First-principles data

Task: estimate the DFT (r2SCAN) result for a free-standing 2D crystal of MoSSe (remark: doubtful).
Answer: electron affinity 3.9 eV

Task: estimate the DFT-PBEsol result for a free-standing 2D crystal of SbInSe2Te (remark: doubtful).
Answer: electron affinity 4.1 eV

Task: estimate the DFT-PBE result for a free-standing 2D crystal of chromium(III) oxychloride.
Answer: electron affinity 4.8 eV

Q: What does DFT-PBE give for a free-standing 2D crystal of vanadium pentoxide (biaxial in-plane strain ε = -0.75%)?
A: The electron affinity is 7.2 eV.

Task: estimate the TPSS result for a sheet of W3S5Se (remark: doubtful).
Answer: electron affinity 3.5 eV

Task: estimate the DFT-PBEsol result for a free-standing 2D crystal of ordered InSe0.5S0.5 (remark: doubtful).
Answer: electron affinity 4.5 eV

Task: estimate the HSEsol result for a free-standing 2D crystal of BiIn2SbTe6 (-2% uniaxial strain along the shortest lattice vector) (remark: doubtful: the step to a band edge, which was taken from another method's bands, may not hold here).
Answer: electron affinity 5.0 eV

Task: estimate the DFT-PBE result for a free-standing 2D crystal of SnSSe.
Answer: electron affinity 5.4 eV

Task: estimate the DFT-PBE result for a free-standing 2D crystal of ScAsSe2Te (remark: doubtful).
Answer: electron affinity 4.4 eV

Task: estimate the TPSS result for a free-standing 2D crystal of BiSbTe3.
Answer: electron affinity 4.4 eV

Q: What does DFT-PBE give for a free-standing 2D crystal of chromium triiodide (biaxial in-plane strain ε = +3%)?
A: The electron affinity is 4.3 eV.

Task: estimate the rVV10 result for a free-standing 2D crystal of ordered Hf0.5Zr0.5Se2 (+3% uniaxial strain along the shortest lattice vector).
Answer: electron affinity 5.1 eV

Task: estimate the DFT (r2SCAN) result for a free-standing 2D crystal of ordered GaTe0.5Se0.5 (remark: doubtful).
Answer: electron affinity 4.0 eV

Task: estimate the HSE06@PBE result for a sheet of In6TeS5 (remark: doubtful).
Answer: electron affinity 4.1 eV

Task: estimate the DFT (r2SCAN) result for a free-standing 2D crystal of germanium diselenide.
Answer: electron affinity 5.8 eV

Q: What does hybrid DFT (HSE06) give for a free-standing 2D crystal of AgGaBr4?
A: The electron affinity is 4.5 eV.